amorphous InGaZnO_x (In/Ga/Zn molar ratio 3/1/2), In atom (with a share of the trapped electrons; neighbours O at 2.23, 2.34, 2.36 and 2.60 Å; nearest metal In at 3.09 Å; 1.5 Å from the defect) at an O vacancy with one H 4.4 Å away (charge -1; as H on metal; the missing O was bonded to 3 In; the metals nearest to the vacant site are In at 1.5 Å, In at 2.2 Å, Ga at 2.5 Å, In at 2.7 Å and In at 3.5 Å) / r2SCAN ΔSCF (remark: not checked against measurements; a learned potential made the glass; it may ionize in a larger cell; metals trap two of the electrons, and in HSE06 such forms are almost never as stable as charge +1; includes a lasting rearrangement of the glass; without the cell's charged background, about 0.2 eV higher per unit of positive charge) / core-level In 3d binding-energy shift (relative to its element's mean in the defect-free film): -0.31 eV
amorphous In-Zn oxide (In:Zn = 2:1), In atom (neighbours O at 2.08, 2.10, 2.21, 2.22, 2.30 and 2.33 Å; nearest metal Zn at 2.97 Å; 2.53 Å from the defect) at an O vacancy (charge +2; the missing O was bonded to 3 In and 1 Zn; nearest metals In at 2.0 Å, Zn at 2.4 Å, In at 2.5 Å, In at 2.6 Å and Zn at 3.2 Å) / LAK ΔSCF on r2SCAN geometries (remark: not checked against measurements; a learned potential made the glass; without the cell's charged background, about 0.2 eV higher per unit of positive charge) / core-level In 3d binding-energy shift (relative to its element's mean in the defect-free film): 0.26 eV
amorphous InGaZnO_x (In/Ga/Zn molar ratio 5/1/6), metal with a share of the trapped electrons at an O vacancy holding one H (charge -1; with two electrons trapped on metals) / HSE06 ΔSCF on r2SCAN geometries (remark: not checked against measurements; a learned potential made the glass; without the cell's charged background, about 0.2 eV higher per unit of positive charge; most sites may ionize in a larger cell; some sites aren't minima in HSE06; some sites include a lasting rearrangement of the glass; most sites are probably less stable than at charge +1) / core-level In 3d binding-energy shift (relative to its element's mean in the defect-free film, mean over 29 sites where that is In): -0.40 eV / core-level In 3d binding-energy shift (relative to its element's mean in the defect-free film, lowest of 29 sites where that is In): -1.07 eV / core-level In 3d binding-energy shift (relative to its element's mean in the defect-free film, highest of 29 sites where that is In): 0.23 eV / core-level In 3d binding-energy shift (relative to its element's mean in the defect-free film, mean over the 10 sites where it's bonded to 3 O): -0.34 eV / core-level In 3d binding-energy shift (relative to its element's mean in the defect-free film, mean over the 5 sites where it's bonded to 3 O and 1 H): -0.45 eV / core-level In 3d binding-energy shift (relative to its element's mean in the defect-free film, mean over the 11 sites where it's bonded to 4 O): -0.45 eV
amorphous In2O3, In atom (with a share of the trapped electrons; neighbours O at 2.07, 2.10, 2.17 and 2.27 Å; nearest metal In at 2.78 Å; 2.5 Å from the defect) at interstitial H (charge -1; as a hydroxyl; nearest metals In at 2.5 Å, In at 2.6 Å, In at 2.7 Å, In at 2.9 Å and In at 3.0 Å) / HSE06 ΔSCF on r2SCAN geometries (remark: not checked against measurements; a learned potential made the glass; it may ionize in a larger cell; metals trap two of the electrons, and in HSE06 such forms are almost never as stable as charge +1; without the cell's charged background, about 0.2 eV higher per unit of positive charge) / core-level In 3d binding-energy shift (relative to its element's mean in the defect-free film): -0.27 eV
amorphous HfO2 on amorphous InGa3Zn2O8, In atom (bonded to 4 O at 2.05 to 2.07 Å; 3.0 Å from the defect's centre; 5.4 Å into the amorphous InGa3Zn2O8 from the other interface) at an O vacancy with added 2 H (charge +4; 6.2 Å into the amorphous InGa3Zn2O8 from the interface) in a stack / r2SCAN ΔSCF on HSE06 geometries (remark: atoms' shifts narrowly missed their lab check; one small model of the interface; includes a wider rearrangement of the stack; atoms move off their sites; the passivant doesn't stay bonded at the defect) / core-level In 3d binding-energy shift (relative to the same atom without the defect): 0.78 eV
amorphous InGaZnO_x (In/Ga/Zn molar ratio 4/1/1), In atom (with a share of the trapped electrons; neighbours O at 2.12, 2.20, 2.28 and 2.36 Å; nearest metal In at 3.16 Å; 1.87 Å from the defect) at an O vacancy holding one H (charge -1; as H on metal; the missing O was bonded to 4 In; nearest metals In at 1.9 Å, In at 1.9 Å, In at 2.2 Å, In at 2.7 Å and In at 3.9 Å) / LAK ΔSCF on r2SCAN geometries (remark: not checked against measurements; a learned potential made the glass; it may ionize in a larger cell; metals trap two of the electrons, and in HSE06 such forms are almost never as stable as charge +1; without the cell's charged background, about 0.2 eV higher per unit of positive charge) / core-level In 3d binding-energy shift (relative to its element's mean in the defect-free film): -0.56 eV
a-In-Zn-O (cation ratio In:Zn = 5:1), In atom (with a share of the trapped electrons; neighbours O at 2.09, 2.14, 2.16 and 2.33 Å; nearest metal In at 2.95 Å; 2.38 Å from the defect) at an O vacancy holding one H (charge -1; as H on metal; the missing O was bonded to 3 In; nearest metals In at 1.8 Å, In at 2.1 Å, In at 2.4 Å, In at 3.4 Å and In at 3.6 Å) / HSE06 ΔSCF on r2SCAN geometries (remark: not checked against measurements; a learned potential made the glass; it may ionize in a larger cell; metals trap two of the electrons, and in HSE06 such forms are almost never as stable as charge +1; without the cell's charged background, about 0.2 eV higher per unit of positive charge) / core-level In 3d binding-energy shift (relative to its element's mean in the defect-free film): -0.06 eV
amorphous InGaZnO_x (In/Ga/Zn molar ratio 2/1/3), In atom (with a share of the trapped electrons; neighbours O at 2.10, 2.16, 2.18 and 2.20 Å; nearest metal Zn at 3.10 Å; 1.94 Å from the defect) at an O vacancy (charge 0; the missing O was bonded to 3 In and 1 Zn; nearest metals Zn at 1.9 Å, In at 1.9 Å, In at 2.1 Å, In at 2.3 Å and Ga at 3.3 Å) / HSE06 ΔSCF on r2SCAN geometries (remark: not checked against measurements; a learned potential made the glass) / core-level In 3d binding-energy shift (relative to its element's mean in the defect-free film): -0.38 eV
amorphous InGaZnO_x (In/Ga/Zn molar ratio 1/4/1), In atom (neighbours O at 2.07, 2.09, 2.15, 2.25, 2.30, 2.35 and 2.50 Å; nearest metal Ga at 3.00 Å), defect-free, quenched sample 5 / r2SCAN ΔSCF (remark: not checked against measurements; a learned potential made the glass) / core-level In 3d binding-energy shift (relative to its element's mean in the defect-free film): -0.50 eV
amorphous InGaZnO_x (In/Ga/Zn molar ratio 10/1/1), In atom (neighbours O at 2.11, 2.17, 2.21 and 2.43 Å; H at 1.74 Å; nearest metal Ga at 3.09 Å; 1.74 Å from the defect) at an O vacancy with one H 2.5 Å away (charge -1; as H on metal; the missing O was bonded to 3 In and 1 Ga; the metals nearest to the vacant site are Ga at 1.6 Å, In at 2.1 Å, In at 2.2 Å, In at 2.4 Å and In at 3.6 Å) / LAK ΔSCF on r2SCAN geometries (remark: not checked against measurements; a learned potential made the glass; the structure isn't a minimum in HSE06; metals trap two of the electrons, and in HSE06 such forms are almost never as stable as charge +1; without the cell's charged background, about 0.2 eV higher per unit of positive charge) / core-level In 3d binding-energy shift (relative to its element's mean in the defect-free film): 0.24 eV
wurtzite GaN (space group P63mc), In on Ga's site next to interstitial H, charge -1, atom: In with 1 H at 1.93 Å and 4 N at 2.14 to 2.15 Å, part of the defect / PBEsol ΔSCF on r2SCAN geometries (remark: such values missed their lab check, which had only other elements) / core-level In 3d binding-energy shift (relative to In on Ga's site at charge 0): -0.77 eV
alpha-tin(II) oxide (space group P4/nmm, No. 129), (In_Sn–v_O) defect complex, charge +1, atom: In with 3 O at 2.28 to 2.41 Å, part of the defect / r2SCAN ΔSCF (remark: such values missed their lab check, which had only other elements) / core-level In 3d binding-energy shift (relative to In on Sn's site at charge -1): 0.54 eV / initial-state part of the In 3d shift (relative to In on Sn's site at charge -1): 0.59 eV / final-state (screening) part of the In 3d shift (relative to In on Sn's site at charge -1): -0.05 eV
amorphous InGaZnO_x (In/Ga/Zn molar ratio 1/2/1), In atom (with a share of the trapped electrons; neighbours O at 2.07, 2.16 and 2.23 Å; nearest metal Ga at 2.64 Å; 1.25 Å from the defect) at an O vacancy (charge 0; the missing O was bonded to 1 In, 1 Ga and 1 Zn; nearest metals In at 1.3 Å, Ga at 1.7 Å, Zn at 3.2 Å, In at 3.4 Å and Zn at 3.5 Å) / LAK ΔSCF on r2SCAN geometries (remark: not checked against measurements; a learned potential made the glass; includes a lasting rearrangement of the glass) / core-level In 3d binding-energy shift (relative to its element's mean in the defect-free film): 0.23 eV
a-In-Zn-O (cation ratio In:Zn = 1:2), In atom (with a share of the trapped electrons; neighbours O at 2.11, 2.16, 2.24 and 2.26 Å; nearest metal In at 2.98 Å; 3.97 Å from the defect) at interstitial H (charge -1; as a hydroxyl; nearest metals Zn at 2.7 Å, In at 2.7 Å, Zn at 2.8 Å, Zn at 3.1 Å and Zn at 3.1 Å) / r2SCAN ΔSCF (remark: not checked against measurements; a learned potential made the glass; it may ionize in a larger cell; metals trap two of the electrons, and in HSE06 such forms are almost never as stable as charge +1; includes a lasting rearrangement of the glass; without the cell's charged background, about 0.2 eV higher per unit of positive charge) / core-level In 3d binding-energy shift (relative to its element's mean in the defect-free film): -0.39 eV
a-In-Ga-O (cation ratio In:Ga = 2:1), In atom (neighbours O at 2.06, 2.06, 2.07 and 2.17 Å; nearest metal Ga at 3.15 Å; 2.32 Å from the defect) at an O vacancy (charge +2; the missing O was bonded to 2 In and 1 Ga; nearest metals Ga at 2.0 Å, In at 2.3 Å, In at 2.6 Å, Ga at 2.9 Å and Ga at 3.7 Å) / LAK ΔSCF on r2SCAN geometries (remark: not checked against measurements; a learned potential made the glass; without the cell's charged background, about 0.2 eV higher per unit of positive charge) / core-level In 3d binding-energy shift (relative to its element's mean in the defect-free film): 0.68 eV
glassy InGaZnO4, In atom (with a share of the trapped electrons; neighbours O at 2.10, 2.21, 2.34 and 2.41 Å; nearest metal In at 2.98 Å; 2.09 Å from the defect) at an O vacancy with one H 4.1 Å away (charge -1; as H on metal; the missing O was bonded to 2 Ga and 1 Zn; the metals nearest to the vacant site are In at 2.0 Å, In at 2.1 Å, In at 2.4 Å, Ga at 2.8 Å and Ga at 3.5 Å) / HSE06 ΔSCF on r2SCAN geometries (remark: not checked against measurements; a learned potential made the glass; it may ionize in a larger cell; metals trap two of the electrons, and in HSE06 such forms are almost never as stable as charge +1; without the cell's charged background, about 0.2 eV higher per unit of positive charge) / core-level In 3d binding-energy shift (relative to its element's mean in the defect-free film): -0.94 eV